Simulation summary

Al₂Ga₆S₉ (space group P3m1, #156) was studied in HSE06, where its computed bandgap equals 1.8 eV.